an interstitial O atom close to the interface between SiO$_{2}$ and 4H-SiC(11$\bar{2}$0) (4H-SiC side of interface 2, 7.4 Å deep, C_1Si_2 in the +2 state, Si_4 in the -2 state) was studied in HSE06 (remark: one site in one model; shallow levels aren't counted; its depth differs with its charge), where its thermodynamically stable charge state with E$_{F}$ at the 4H-SiC valence band maximum equals 1 e and its stable charge state for E$_{F}$ at the 4H-SiC conduction band minimum equals -2 e.
Within DD-RSH-CAM, K at the Zr position in hafnium zirconium oxide (HfZrO$_{4}$) in P$\bar{1}$, triclinic (ordered alloy) (remark: a charge may not be stable) is found to have a (1-/2-) charge transition level above the VBM of 2.39 eV, a (1-/2-) charge transition level below the CBM of 4.14 eV, a (2-/3-) charge transition level above the VBM of 2.39 eV and a (2-/3-) charge transition level below the CBM of 4.14 eV.
Within HSE06, the N–Mg complex (N$_{O}$–Mg$_{Al}$) in sapphire (Al$_{2}$O$_{3}$) (charge +3, spin 1/2, about C1 symmetry, nucleus: Al with 5 O at 1.73 to 1.92 Å, 2.34 Å from the atom with the most spin) (remark: the isotropic part lacks core polarization) is found to have a principal ²⁷Al hyperfine coupling of smallest magnitude of -1.06 MHz, a principal ²⁷Al hyperfine coupling of second-largest magnitude of -3.54 MHz and a largest-magnitude principal value of the ²⁷Al hyperfine tensor of -5.36 MHz.
Within rev-vdW-DF2//r²SCAN+rVV10, the reaction SiH2Cl2 → SiH2Cl* + Cl* (dissociative adsorption) on bare Cu(110) facet (cell cross-section 1.08 nm² parallel to the surface) (remark: r2SCAN+rVV10 missed its lab check on barriers; a lower path may exist) is found to have a surface reaction barrier from the adsorbed reactant, E$_{act}$ of 0.03 eV, an E$_{TS}$ relative to separated reactants of -0.73 eV and an overall energy barrier (largest rise from any state to a later one) of 0.03 eV.